Calculated properties

Compound; Symmetry; Theory; Remark; B/G; v_l [km s⁻¹]; Transverse acoustic velocity [km s⁻¹]; Average elastic wave velocity v_m [km s⁻¹]; Debye temperature (Θ_D) [K]; Amorphous limit of the lattice thermal conductivity [W m-1 K-1]
B2 MnRh; -; r²SCAN; metallic, and in good metals electrons carry most of the heat; 2.71; 5.26; 2.62; 2.94; 363; 1.0
Eu2Re6S11; R-3c, No. 167; r²SCAN; -; 1.94; 3.70; 2.05; 2.28; 251; 0.59
La2Al2I; P63/mmc, No. 194; r²SCAN+rVV10; metallic, and in good metals electrons carry most of the heat; 1.43; 4.44; 2.67; 2.95; 285; 0.57
Ba3Ca2Mg3; Immm, No. 71; r²SCAN; metallic, and in good metals electrons carry most of the heat; 1.56; 3.26; 1.92; 2.13; 181; 0.32
ZnC2S2O6F6; R-3, No. 148; r²SCAN+rVV10; -; 1.47; 3.67; 2.19; 2.43; 313; 0.84
Cs3LaAc2S6; C2/m, No. 12; r²SCAN+rVV10; -; 1.86; 3.74; 2.09; 2.33; 215; 0.42
MgV4O10; P-1, No. 2; r²SCAN+U; -; 1.96; 5.97; 3.29; 3.67; 459; 1.2
Zn2SnGeP4; I-4; r²SCAN; -; 1.62; 5.73; 3.34; 3.70; 398; 0.90